DFT results

monoclinic BeGe2N4Zn (space group Pc), (100) surface / DD-RSH-CAM, as a correction to r2SCAN (remark: from the mean of two faces 0.6 eV apart) / DD-RSH-CAM ionization energy (IE) of the lowest-energy facet 7.11 eV / electron affinity χ calculated with DD-RSH-CAM 2.50 eV